- Rb2CdPb [Cmcm]: revPBE0 calculated width of the largest electronic gap close to E_F 0.505 eV, calculated energy gap between occupied and unoccupied states 0.505 eV
- rhombohedral ordered Ga0.5Al0.5P0.125As0.875 [R3, No. 146]: r2SCANh calculated width of the largest electronic gap close to E_F 0.764 eV, calculated energy gap between occupied and unoccupied states 0.764 eV
- monoclinic indium disilicate [C2/m, No. 12]: DSH calculated width of the largest electronic gap close to E_F 6.479 eV, calculated energy gap between occupied and unoccupied states 6.479 eV
- trigonal ordered MoS1.75Te0.25 [P3m1, No. 156]: MN12-SX calculated width of the largest electronic gap close to E_F 0.457 eV, calculated energy gap between occupied and unoccupied states 0.457 eV
- hexagonal La3CdAlS7 [P63, No. 173]: DFT-HSE06 calculated width of the largest electronic gap close to E_F 3.302 eV, calculated energy gap between occupied and unoccupied states 3.302 eV
- Ga3AlNP3 [Pmm2], Ge substituting for Al, 1 in 4: DFT-HSE06 calculated width of the largest electronic gap close to E_F 1.171 eV, calculated energy gap between occupied and unoccupied states 0.000 eV
- rhombohedral Rb2AuCl [R-3m, No. 166]: DFT-HSE06 calculated width of the largest electronic gap close to E_F 3.138 eV, calculated energy gap between occupied and unoccupied states 3.138 eV
- monoclinic MgY2HfO6 [P21/c, No. 14], neutral Y vacancy, supercell of 40 atoms: HISS calculated width of the largest electronic gap close to E_F 4.269 eV, calculated energy gap between occupied and unoccupied states 2.256 eV, total magnetic moment per cell 3 μ_B, maximum spin magnetic moment on a single atom 0.826 μ_B
- CdHg2Zn3Se6 [Pmm2], neutral Cd-on-Hg antisite (site 1 of 2), 24-atom cell: DFT-r2SCAN calculated width of the largest electronic gap close to E_F 0.787 eV, calculated energy gap between occupied and unoccupied states 0.787 eV
- trigonal ordered W0.75Mo0.25S0.5SeTe0.5 [P3m1, No. 156]: HSE06+D3(BJ) (remark: doubtful) calculated width of the largest electronic gap close to E_F 0.328 eV
- InAl2BP4 [C2], Ga substituting for B, 1 in 6: PBE0 calculated width of the largest electronic gap close to E_F 2.013 eV, calculated energy gap between occupied and unoccupied states 2.013 eV
- yavapaiite-type SrGeP2O8 [C2/m, No. 12], Ga at the Ge position, 1-in-4 replacement: DFT-PBEsol calculated width of the largest electronic gap close to E_F 4.297 eV, calculated energy gap between occupied and unoccupied states 0.000 eV
- 6H-SiC [P63mc], Mn substituting for Si (site 3 of 3), 1 in 24: DFT-PBEsol calculated width of the largest electronic gap close to E_F 0.656 eV, calculated energy gap between occupied and unoccupied states 0.000 eV; vs measured: undoped SiC (α (mainly 6H), P63mc): band gap = 2.86 eV (298 K)
- tetragonal ordered Ba0.25Ca0.75Se [P4/mmm, No. 123]: PBE0 calculated width of the largest electronic gap close to E_F 3.523 eV, calculated energy gap between occupied and unoccupied states 3.523 eV
- Na2SrThTe4 [P2/m], Sb substituting for Te (next to 3 Na, 1 Sr and 2 Th), 1 in 16: DFT-r2SCAN calculated width of the largest electronic gap close to E_F 1.027 eV, calculated energy gap between occupied and unoccupied states 0.470 eV
- rhombohedral Ga7P6Sb [R3m, No. 160]: HISS calculated width of the largest electronic gap close to E_F 0.894 eV, calculated energy gap between occupied and unoccupied states 0.894 eV
- triclinic ordered SrHf0.75Ti0.25O3 [P-1, No. 2], F at the O position (site 5 of 6), 1-in-24 replacement: N12 (remark: doubtful: the moment doesn't fit the electron count, so bands are partly filled on this k-mesh) calculated width of the largest electronic gap close to E_F 2.910 eV, calculated energy gap between occupied and unoccupied states 0.000 eV
- monoclinic KLaGeSe4 [P21, No. 4]: DFT-HSE06 calculated width of the largest electronic gap close to E_F 2.655 eV, calculated energy gap between occupied and unoccupied states 2.655 eV
- trigonal Hg2ZnSeTe2 [P3m1, No. 156], neutral Se vacancy, supercell of 24 atoms: HISS calculated width of the largest electronic gap close to E_F 0.940 eV, calculated energy gap between occupied and unoccupied states 0.940 eV
- Mg3Cd2ZnSe6 [P3m1], neutral Mg vacancy (site 1 of 3), 48-atom cell: DFT-HSE06 calculated width of the largest electronic gap close to E_F 1.717 eV, calculated energy gap between occupied and unoccupied states 0.116 eV, total magnetic moment per cell 2 μ_B, maximum spin magnetic moment on a single atom 0.343 μ_B
- tetragonal ordered Cu3Ta0.5Nb0.5Se4 [I-4m2, No. 119], Sb at the Se position (next to 3 Cu and 1 Ta), 1-in-16 replacement: DFT-HSE06 calculated width of the largest electronic gap close to E_F 1.482 eV, calculated energy gap between occupied and unoccupied states 0.000 eV
- trigonal Bi2STeCl2 [P3m1, No. 156], Br at the Cl position (site 1 of 2), 1-in-8 replacement: HSE06+D3(BJ) calculated width of the largest electronic gap close to E_F 1.545 eV, calculated energy gap between occupied and unoccupied states 1.545 eV
- AgH4WNS4 [I-4]: DD-PBE0 calculated width of the largest electronic gap close to E_F 2.747 eV, calculated energy gap between occupied and unoccupied states 2.747 eV
- tetragonal SrHfO3 [I4/mcm], Zr substituting for Hf, 1 in 8: DD-r2SCANH calculated width of the largest electronic gap close to E_F 6.660 eV, calculated energy gap between occupied and unoccupied states 6.660 eV; vs measured: undoped SrHfO3 (cubic perovskite, Pm-3m): band gap = 6.1 eV
- orthorhombic Zn2InPN4 [Pmn21, No. 31], Hg at the In position, 1-in-4 replacement: DFT-HSE06 calculated width of the largest electronic gap close to E_F 1.690 eV, calculated energy gap between occupied and unoccupied states 0.656 eV, total magnetic moment per cell 1 μ_B, maximum spin magnetic moment on a single atom 0.483 μ_B
- orthorhombic CaTiO3 [Pnma], Ta substituting for Ti, 25% Ta: DFT-HSE06 (remark: doubtful: the moment doesn't fit the electron count, so bands are partly filled on this k-mesh) calculated width of the largest electronic gap close to E_F 3.709 eV, calculated energy gap between occupied and unoccupied states 0.000 eV, total magnetic moment per cell 0.750 μ_B, maximum spin magnetic moment on a single atom 0.256 μ_B; vs measured: undoped CaTiO3 (Pnma): band gap = 3.4 eV
- orthorhombic KBa4Bi3O [Fmmm, No. 69], Y at the Ba position, 1-in-16 replacement: DFT-HSE06 calculated width of the largest electronic gap close to E_F 0.885 eV
- rhombohedral ordered Cd0.5Hg0.25Zn0.25Te [R3m, No. 160]: DFT-r2SCAN calculated width of the largest electronic gap close to E_F 0.641 eV, calculated energy gap between occupied and unoccupied states 0.641 eV
- trigonal CsNaPH [P3m1, No. 156], Ge at the P position, dopant: Ge, 25%: DFT-HSE06 calculated width of the largest electronic gap close to E_F 0.515 eV, total magnetic moment per cell 1 μ_B, maximum spin magnetic moment on a single atom 0.059 μ_B
- monoclinic ordered GeS0.4Se0.4Te0.2 [Cm, No. 8], neutral Ge vacancy (next to 4 S, 1 Se and 1 Te), supercell of 30 atoms: DFT-HSE06 calculated width of the largest electronic gap close to E_F 0.702 eV, calculated energy gap between occupied and unoccupied states 0.000 eV
- monoclinic ordered CsNa1.5Li0.5As [Pm, No. 6], Mg at the Na position (next to 3 As, 1 Li and 2 Na), 1-in-12 replacement: DFT-HSE06 calculated width of the largest electronic gap close to E_F 0.671 eV, calculated energy gap between occupied and unoccupied states 0.000 eV
- trigonal Pb5SnSe6 [P-3m1, No. 164], neutral Pb vacancy (site 1 of 3), supercell of 36 atoms: DFT-HSE06 (remark: doubtful) calculated width of the largest electronic gap close to E_F 0.755 eV